DFT results

Task: estimate the r2SCAN result for Mg2CdHgSe4 (Pm) (+1.5% biaxial strain in the (100) plane).
Answer: energy relative to the unstrained cell 2.448 meV/atom and mean in-plane stress, positive in tension 0.894 GPa

Q: What does PBEsol give for Ba3Ti2S7 (I4/mmm)?
A: The lattice constant a is 4.732 Å, the lattice constant c is 24.96 Å, the density is 4.351 g/cm³, the mean distance to the nearest neighbour is 2.585 Å, the shortest distance from Ba to its first shell of neighbours is 3.097 Å and the longest distance from Ba to its first shell of neighbours is 3.364 Å.

Q: What does PBEsol give for ZnAgSrGe2 (I-4m2)?
A: The density of states within about 0.2 eV of the Fermi level is 0.227 states/eV per atom, the shear modulus (Hill average) is 38.74 GPa, the Young's modulus (Hill average) is 97.67 GPa, the elastic constant C11 is 125.3 GPa, the elastic constant C12 is 28.84 GPa and the elastic constant C13 is 45.33 GPa.

Task: estimate the r2SCAN result for NbVN2 (P3m1).
Answer: resistivity times mean free path, ρλ (in the basal plane) 16.88 10⁻¹⁶ Ω m² and resistivity times mean free path, ρλ (along c) 16.40 10⁻¹⁶ Ω m²

Q: What does r2SCAN give for SrHg3Ga (I4mm)?
A: The lattice constant a is 4.720 Å, the lattice constant c is 11.41 Å, the density is 9.920 g/cm³, the mean distance to the nearest neighbour is 2.832 Å, the shortest distance from Sr to its first shell of neighbours is 3.536 Å and the longest distance from Sr to its first shell of neighbours is 3.767 Å.

Task: estimate the CHGNet 0.3.0+D3(BJ) (machine-learned potential) result for Y2Ge2O7 (C2/m) (+2% (001) biaxial strain, out-of-plane dimension fixed).
Answer: energy relative to the unstrained cell 9.170 meV/atom and mean in-plane stress, positive in tension 4.978 GPa

Q: What does PBEsol give for ordered Mg0.5Hg0.5S (P-4m2) (pressure: 1 GPa) (remark: without LO-TO splitting)?
A: The highest zone-center phonon is 359 cm⁻¹.

Q: What does r2SCAN give for In2Cu2MgS5 (Cm) (+4.5% (010) biaxial strain)?
A: The volume is 22.8 Å³ per atom.